A nanosheet of Hf4Se3STe4 was studied in rSCAN (remark: doubtful: it includes the strain energy of another functional's geometry), where its energy of mixing from HfSeTe and HfSTe as such sheets equals -1.280 meV/atom.